First-principles data

Compound	System	Theory	Average distance between the defect N atom and 3 neighboring Ge atoms [Å]	d_min(F–Ge) at the defect [Å]
argutite (GeO2)	F-for-O substitution next to a N-for-O substitution, charge state 0, C_2v symmetry	HSE06 at r²SCAN's lattice	1.819	1.975